First-principles data

With PBEsol, we obtain for Pt$_{4}$Si$_{3}$Ge in Pm an energy of formation of -0.67 eV per atom.